Computed values

platinum dialuminide (PtAl₂) (Fm3̄m), fluorite-type structure, under a constant hydrostatic pressure of 8 GPa, in tension along [111], other stresses relaxed, stress and strain counted from the hydrostatic state | r2SCAN (remark: past the first instability in r2SCAN) | transverse strain ε_[11̄0] under an applied tensile strain of 22.5%: -7.8 % | transverse strain ε_[11̄0] under an applied tensile strain of 25%: -8.3 % | transverse strain ε_[11̄0] under an applied tensile strain of 27.5%: -8.8 % | transverse strain ε_[11̄0] under an applied tensile strain of 30%: -9.3 % | transverse strain ε_[11̄0] under an applied tensile strain of 32.5%: -9.7 % | transverse strain ε_[11̄0] under an applied tensile strain of 35%: -10.2 %
wurtzite AlN (P63mc), Ca on Al's site next to Si on Al's site, charge +1, spin 1/2, about C1 symmetry, nucleus: Si with 4 N at 1.72 to 1.79 Å, part of the defect, 5.26 Å from the atom with the most spin | PBEsol on HSE06 geometries (remark: the isotropic part lacks core polarization) | ²⁹Si isotropic hyperfine coupling constant: 0.09 MHz | ²⁹Si anisotropic hyperfine parameter b (with A∥ = a + 2b): -0.11 MHz
amorphous Ga-Zn-O with Ga:Zn = 1:1, Ga atom (bonded to 4 O; 2.77 Å from the defect) at interstitial H (charge -1; as a hydroxyl; nearest metals Zn at 2.3 Å, Zn at 2.5 Å, Zn at 2.6 Å, Zn at 2.6 Å and Ga at 2.8 Å) | r2SCAN (remark: such values missed their lab check; a learned potential made the glass; metals trap two of the electrons; the sign means little, as η is near 1) | ⁷¹Ga quadrupole coupling constant (C_Q): -8.3 MHz | electric field gradient asymmetry parameter: 0.93
cubic yttrium(III) oxide (Ia3̄), Ca–F complex (Ca_Y–F_O), in its lowest form at each charge | HSEsol (remark: not checked against measurements) | lowest principal elastic dipole moment at charge 0 (positive sign: defect expands the lattice): 1.7 eV | median of the three elastic dipole tensor eigenvalues for the defect with charge 0 (positive when the crystal tends to expand): 2.4 eV | highest principal component of the elastic dipole tensor, P_max (charge state 0, positive for expansion of the host): 2.8 eV
a-In–Ga–Zn–O with cation ratio In:Ga:Zn = 3:1:1, O atom (bonded to 2 In and 1 Zn; 3.73 Å from the defect) at an O vacancy (charge 0; the missing O was bonded to 1 In and 2 Ga; nearest metals In at 1.4 Å, Ga at 1.8 Å, Ga at 2.3 Å, In at 3.5 Å and In at 3.5 Å) | HSE06 on r2SCAN geometries (remark: such values missed their lab check; a learned potential made the glass; it may ionize in a larger cell) | nuclear quadrupole coupling constant C_Q of ¹⁷O: 5.60 MHz
dissociation of adsorbed SiCl₄ into SiCl₃* and Cl* on Si-terminated NbSi₂(101̄2) bearing 3.9 CH₃O per nm², 1.53 nm² cell | harmonic transition-state theory on r2SCAN+rVV10//rev-vdW-DF2 (remark: the same calculation in rev-vdW-DF2 missed its lab check on clean surfaces' barriers; may be too fast, as any rise to the separated fragments isn't counted) | log10(kf/s⁻¹) at 200 °C: 6.8 | log10(kf/s⁻¹) at 300 °C: 7.7 | log10(kf/s⁻¹) at 400 °C: 8.4 | log10 of the reactive sticking coefficient at 300 °C, neglecting site blocking by the layer: -4.7
SiH₃(NiPr₂) on Si₀.₅Ge₀.₅(100) with Si–OH and Ge–H on every dimer, arranged on alternate sides of the row, coverage 0.82 per nm², intact | ωB97M-V//r2SCAN+rVV10 (remark: not checked against measurements; one random arrangement of the alloy) | Ead (negative values indicate attraction to the surface): -0.79 eV
uncovered (111) face of aluminum, band of the antisymmetric Ru-C stretch of CH bonded to two C and Ru (mixed with the skeletal bend at CH bonded to two C and Ru; 2 modes per cell) at the reacting site after the step RuCp2 → Ru(C5H5)* + C5H5*, 1.1 nm² cell | rev-vdW-DF2 (remark: such values missed their lab check in r2SCAN+rVV10; the product may have lower forms) | intensity-weighted mean harmonic frequency: 325 cm-1
beta-gallia, Li–H complex (Li_Ga–Hᵢ), charge 0, spin 1/2, on the Ga site with 4 O at a mean 1.84 Å, about C1 symmetry, nucleus: Ga with 4 O at 1.82 to 1.89 Å, 1.89 Å from the atom with the most spin | r2SCAN on HSE06 geometries (remark: the isotropic part lacks core polarization; in a test radical the isotropic part was over 25% off the all-electron value) | Fermi contact term for ⁶⁹Ga: -79.8 MHz | Ga-69 dipolar hyperfine constant A_dip (A∥ = A_iso + 2A_dip): 1.44 MHz
amorphous In-Ga-Zn oxide (In:Ga:Zn = 2:3:1), H atom (of a hydroxyl; nearest O at 0.974 and 2.01 Å; its O has Zn at 1.97 Å (which has 4 O), In at 2.14 Å (5 O), In at 2.55 Å (6 O)) at interstitial H (charge +1; as a hydroxyl; nearest metals Zn at 2.3 Å, Ga at 2.6 Å, In at 2.6 Å, In at 2.7 Å and Ga at 2.9 Å) | r2SCAN (remark: such values missed their lab check, which had only other elements; a learned potential made the glass) | ²H quadrupole coupling C_Q (eQV_zz/h): 0.267 MHz | electric field gradient asymmetry parameter: 0.04
HZO (HfZrO₄) (Pc), Al–H complex (Al_Hf–Hᵢ), polar orthorhombic phase, Hf and Zr in alternate (001) planes, charge -1, spin 1/2, about C1 symmetry, nucleus: Zr with 7 O at 2.06 to 2.48 Å, with the most spin | r2SCAN on HSE06 geometries (remark: hardly checked against measurements for such a metal; this charge is never the stable one; much of the isotropic part may be the PAW potential's error; the isotropic part is numerically unsure by about 3 MHz; the orbital term is left out, and may be large; the isotropic part lacks core polarization; in a test radical the isotropic part was over 25% off the all-electron value) | isotropic component of the ⁹¹Zr hyperfine tensor: 56.5 MHz
vapor-phase conversion of NbF₅ and SiCl(CH₃)₃ into NbClF₄ and SiF(CH₃)₃ by exchange of ligands | PBE0-D3(BJ)//ωB97X-D3(BJ) (remark: not checked against measurements) | enthalpy change of the reaction at 298 K: -8.7 kJ/mol
osmium (Os) (P6₃/mmc), free-standing (0001) slab, 0.65 nm thick,, 3 atomic layers, with 7.7 O atoms/nm² adsorbed in an ordered layer on the top face | r2SCAN | adsorbate height h_O measured from the film's topmost atom: 1.21 angstrom | shortest O(ads)–Os interatomic distance: 2.03 angstrom
clean RuO₂(110), ordered monolayer of C6H6O (R-OH → RO* + H*, R = phenyl, H* on a surface anion), 3.4 molecules per nm², 2 per cell | BEEF-vdW on rev-vdW-DF2 geometries (remark: this kind of calculation missed its lab check; r2SCAN+rVV10's magnetism here may be an artefact; such changes were mostly too negative; without spin, though the layer may be magnetic) | work function change upon coating: -0.79 eV
rearranged form of bare monoclinic HfO2(001), then modified (added HCl: 0.9 per nm²), recoil ejection of Cl from the surface, kick along the outward normal to the Cl atom, which has 2 Cl-Hf bonds to the surface and lies 0.86 Å below the highest atom, 1.06 nm² cell at 0 K, one trajectory after a recoil of 6.909 eV | r2SCAN molecular dynamics (remark: the fragment may still share charge with the slab where its flight was stopped) | spin moment inside the atomic spheres of the chlorine at 77.71 fs: 0.00 μB | spin moment inside the atomic spheres of the chlorine at 94.21 fs: 0.25 μB
nickel monosilicide (NiSi) (Pnma), randomly distributed S_Si substitutional defects, 12.0 per 100 lattice sites, or 24% of the Si sites, atoms at rest, averaged over directions | LDA + Kubo-Greenwood on PBEsol geometries | electrical resistivity in the T → 0 limit: 97.4 μΩ·cm | ratio of residual resistivity ρ0 to defect content: 8.1 μΩ cm per % of sites
hexagonal La₂O₃(0001) with no adsorbates, etch step Br2(g) → Br and Br, at the surface (Br2 breaking its Br-Br bond), 1.20 nm² cell | rev-vdW-DF2//r2SCAN+rVV10 (remark: not checked against measurements; a lower path may exist; no saddle was found) | activation energy Ea with respect to the adsorbed reactant state: 0.20 eV
the aqueous cleavage of the Si-Ge bond of Si(GeH3)(OH)2-GeH3 (a cluster model of SiGe) by F⁻, 4 further explicit waters, etchant at 1 mol/L, associative path | ωB97M-V/SMD//B3LYP-D4 (remark: this method missed its lab check) | ΔE_elec of the product complex vs. separated reactants: -131.6 kJ/mol
InAs (F-43m) with Pb on 6.25% of the In sites (1.1×10²¹ cm⁻³), periodic array of neutral dopants, at the undoped r2SCAN+rVV10 lattice, no spin-orbit coupling | TASK on r2SCAN geometries (remark: not checked against measurements; its carriers are neither clearly free nor bound; the conduction band edge is ill-defined) | lowest majority-spin CBM sublevel shift (doped minus undoped): -0.430 eV | spectral weight of the lowest majority-spin level of the split conduction band minimum: 77 % | energy shift upon doping of the second-lowest majority-spin level of the split conduction band minimum: 0.807 eV | majority-spin spectral weight of the second-lowest split conduction-band-edge level: 22 %
the aqueous cleavage of the Al-As bond of Al(OH)2(H2O)-AsH2 (a cluster model of AlAs) by H3PO4, 3 further explicit waters, etchant at 1 mol/L, a path on which the metal first binds the new group | PBE0-D3(BJ)/SMD//B3LYP-D4 (remark: this method missed its lab check; in ωB97M-V/SMD it lies below a neighboring minimum, so is no barrier from that side; includes the metal's uptake of water; the metal may hold too few waters) | Gibbs free energy change at 25 °C on going from the separated reactants to transition state 4 (breaking of the Al-As bond): -69.3 kJ/mol
pentamolybdenum trisilicide (Mo₅Si₃) (I4/mcm), W5Si3-type structure, in shear on (010) along [001], other stresses relaxed | r2SCAN | shear modulus G at small strain: 115 GPa
wurtzite GaN co-doped with Be (12.5% of cation sites) and Ge (12.5% of cation sites), stress-free, one quasi-random Ga36Be6Ge6N48 cell, lowest unconstrained path found for polarization reversal in 48 formula units | HSE06 on r2SCAN+rVV10 geometries (remark: not checked against measurements) | polarization reversal barrier: 92.1 meV per formula unit
wurtzite GaN with Ca on 16.7% of the cation sites and Zr on 16.7% of the cation sites, (0001) film at +2% biaxial strain, one quasi-random Ga32Ca8Zr8N48 cell | r2SCAN+rVV10 | volume per cation: 26.27 Å^3 | c/a: 1.513 | average internal structural parameter u: 0.3956 | σin-plane, mean (+ tensile, − compressive): 4.8 GPa
monoclinic ZrO2 (P21/c), F on O's site next to Ti on Zr's site, charge -1, spin 1, on the O site with 3 Zr at a mean 2.09 Å, about C1 symmetry, nucleus: Zr with 7 O at 2.09 to 2.27 Å, 3.28 Å from the atom with the most spin | PBEsol on HSE06 geometries (remark: hardly checked against measurements for such a metal; the isotropic part is numerically unsure by about 3 MHz; the isotropic part lacks core polarization) | isotropic component of the ⁹¹Zr hyperfine tensor: 1.55 MHz